Simulation summary

We ran PBEsol on r²SCAN geometries on vacancy-mediated Mo diffusion in C1 Ta2 (P-3m1) (on Ta's site, paired with a vacancy of Ta) (remark: the same calculation in r2SCAN missed its lab check) and found that its Q at fixed vacancy concentration is 3.26 eV.